First-principles data

## orthorhombic Rh<sub>2</sub>Si (space group Pnma), Co2Si-type structure, axes b < a < c, in tension along [010], other stresses relaxed
PBEsol results
remark: past the first instability in r2SCAN
true stress σ at a tensile strain of 12.5%: 20.0 GPa
true stress σ at a tensile strain of 15%: 21.6 GPa
true stress σ at a tensile strain of 15.7%: 21.6 GPa
true stress σ at a tensile strain of 16.2%: 21.6 GPa
true stress σ at a tensile strain of 16.9%: 21.1 GPa
true stress σ at a tensile strain of 17.5%: 18.6 GPa

## hexagonal V<sub>2</sub>AlC (space group P6<sub>3</sub>/mmc), MAX-phase structure, in tension along [10-10], other stresses relaxed
RPBE results
true stress σ at a tensile strain of 1%: 2.82 GPa
true stress σ at a tensile strain of 2.5%: 6.82 GPa
true stress σ at a tensile strain of 5%: 12.7 GPa
true stress σ at a tensile strain of 7.5%: 17.6 GPa
true stress σ at a tensile strain of 10%: 21.3 GPa
true stress σ at a tensile strain of 12.5%: 23.9 GPa

## W (space group Im-3m), periodically ordered alloy containing 1 Al_W per 16 W lattice sites, neutral W15Al cell of symmetry Pm-3m, in tension along [100], other stresses relaxed
RPBE results
true stress σ at a tensile strain of 13.9%: 23.5 GPa
true stress σ at a tensile strain of 15%: 23.3 GPa
true stress σ at a tensile strain of 16.2%: 22.9 GPa
true stress σ at a tensile strain of 17.5%: 21.9 GPa

## ZrN (space group Fm-3m), in tension along [111], other stresses relaxed
PBEsol results
true stress σ at a tensile strain of 15%: 47.4 GPa
true stress σ at a tensile strain of 17.5%: 54.6 GPa

## GaAs (space group F-43m), periodically ordered alloy containing 1 N_As per 8 As lattice sites, neutral Ga8As7N cell of symmetry F-43m, in tension along [111], other stresses relaxed
PBEsol results
true stress σ at a tensile strain of 1%: 1.23 GPa
true stress σ at a tensile strain of 2.5%: 3.08 GPa
true stress σ at a tensile strain of 5%: 6.00 GPa
true stress σ at a tensile strain of 6.2%: 7.26 GPa
true stress σ at a tensile strain of 7.5%: 8.34 GPa
true stress σ at a tensile strain of 7.8%: 8.42 GPa

## cubic GaSb (space group F-43m), under a constant hydrostatic tension of 2 GPa, in tension along [100], other stresses relaxed, stress and strain counted from the hydrostatic state
RPBE results
true stress σ at a tensile strain of 1%: 0.49 GPa
true stress σ at a tensile strain of 2.5%: 1.22 GPa
true stress σ at a tensile strain of 5%: 2.41 GPa
true stress σ at a tensile strain of 7.5%: 3.52 GPa
true stress σ at a tensile strain of 10%: 4.57 GPa
true stress σ at a tensile strain of 12.5%: 5.50 GPa

## cubic VC (space group Fm-3m), in tension along [111], other stresses relaxed
r²SCAN results
remark: run without spin, though a magnetic state lies lower at the highest stress
true stress σ at a tensile strain of 1%: 5.08 GPa
true stress σ at a tensile strain of 2.5%: 12.7 GPa
true stress σ at a tensile strain of 5%: 24.8 GPa
true stress σ at a tensile strain of 7.5%: 36.0 GPa

## hexagonal Pd<sub>2</sub>Si (space group P-62m), Fe2P-type structure, in tension along [0001], other stresses relaxed
r²SCAN results
remark: past the first instability in r2SCAN
true stress σ at a tensile strain of 27.5%: 21.3 GPa
true stress σ at a tensile strain of 30%: 22.1 GPa
true stress σ at a tensile strain of 32.5%: 22.6 GPa
true stress σ at a tensile strain of 35%: 23.1 GPa
true stress σ at a tensile strain of 37.5%: 23.4 GPa
true stress σ at a tensile strain of 40%: 23.6 GPa